DFT results

r2SCAN+U gives triclinic Tl2Pb2Cu2GeSiO8 [P-1] an average volume per atom of 17.8 Å^3/atom.
r2SCAN+rVV10 gives trigonal GeSiBr (10-11) [P-3m1] a surface energy of 0.83 J m-2.